With PBEsol, we obtain for the (100) face of tetragonal Cu₂O₂Se₂Sr₂Zn (space group #139) (4.0 Å film) a γ_surf of 0.79 J m⁻². With PBEsol, we obtain for rhombohedral AsGa₄InSb₄ (space group #160) an atomic volume of 28.5 Å3/atom. Calculations on a cadmium-on-scandium substitution in hexagonal BiSbSc₂ (space group #194) (1 in 16) with N12 (remark: doubtful: it includes the strain energy of another functional's geometry) yield a substitution energy E_sub of 2.31 eV. With HSE06, we obtain for monoclinic Ag₂CuInO₈P₂ (space group #12) a mean Ag–neighbor distance (2 nearest neighbors) of 2.470 Å and a mean Cu–neighbor distance (2 nearest neighbors) of 1.883 Å. With rVV10, we obtain for a two-dimensional crystal of rhombohedral Al₂MgSe₄ (space group #166) (2 layers) a valence band maximum below the vacuum level of 5.10 eV. With HSE12s, we obtain for the (001) surface of PoSe3 (space group Im-3m) (17.6 Å film) (remark: doubtful) an E_vac − EF of 5.53 eV. With PBEsol, we obtain for a zinc-on-iron substitution in tetragonal Al₅FeHf (space group #123) (1 in 4) a substitution energy E_sub of 1.67 eV. Calculations on the (001) face of cubic F₆PdSb (space group #225) (8.3 Å film) with WC yield a theoretical band gap of 0.00 eV.